Computed values

formula	space group	case	functional	remark	work function [eV]
Ti2Pt3(010) slab	Cmcm, No. 63	9.5 Å slab	DFT-PBEsol	-	4.67
ScZr2Co(100) slab	Pnma, No. 62	9.2 Å slab	r2SCAN+rVV10	-	3.58
SbSe2	-	neutral V_{Sb} center in a sheet, supercell of 48 atoms	DFT (LDA)	doubtful	5.57
Mn2AlSi	I4/mmm	(100) surface, 7.5 Å film	DFT-HSE06	-	4.17